Simulation summary

LiCo3Fe3Si2Ge2 (R3m) was studied in WC (remark: doubtful: it includes the strain energy of another functional's geometry), where its enthalpy of mixing ΔH<sub>mix</sub> from the R3m end members LiCo<sub>3</sub>Fe<sub>3</sub>Ge<sub>4</sub> and LiCo<sub>3</sub>Fe<sub>3</sub>Si<sub>4</sub> equals 7.333 meV per atom.